According to Boltzmann equation in the hybrid HSE06, CuF₆Sn in P1̄ has a share of the lattice thermal conductivity that is tunnelling between modes at 300 K by the Boltzmann equation in HSE06 of 12.36 % and a mean width of the phonons, as a share of their frequency, at 300 K by the Boltzmann equation in HSE06 of 4.10 %.
According to Boltzmann equation in the hybrid HSE06, MgNi₃O₄ in I4/mmm has a share of the lattice thermal conductivity that is tunnelling between modes at 300 K by the Boltzmann equation in HSE06 of 0.99 % and a mean width of the phonons, as a share of their frequency, at 300 K by the Boltzmann equation in HSE06 of 1.31 %.